First-principles data

According to HSE06, a neutral antimony antisite on the phosphorus site (Sb_P) in monoclinic Sc6AsP2Sb3 (C2/m, monoclinic) (36-atom cell) has a density of states within about 0.4 eV of the Fermi energy of 0.139 states/eV per atom.
According to PBEsol, hexagonal V2WB6 (P6/mmm, hexagonal) has an E_form of -0.6 eV per atom.
At the r2SCAN level, tetragonal Ta2Ge (I4/mcm, tetragonal) shows a density of states within about 0.2 eV of the Fermi energy of 0.559 states/eV per atom.
At the PBEsol level, a (100)-oriented film of Rh4Ni5 (about 8 Å thick ({110} on the underlying cubic axes), with Pt for the outermost Ni) shows an avg. NN distance r_NN of 2.520 Å, a separation of the outermost nuclei along the surface normal of 6.372 Å and a shortest interatomic distance between a substituted site and the remainder of the film of 2.525 Å.